DFT results

* C12H14CuN4O5 (space group No. 5): r²SCAN+rVV10 mean spins with what they induce (Cu) 1 μB
* Au2 V1 Zn1 (space group No. 123): r2SCAN largest spin moment within a sphere 2.18 μB